Simulation summary

When Ti3VO8 (space group Cmmm) (double counting: following, kelvin: 600) is calculated with PBEsol+DMFT at 600 K, the magnetic ions' share of the states at the poorer edge of that gap is 69 %.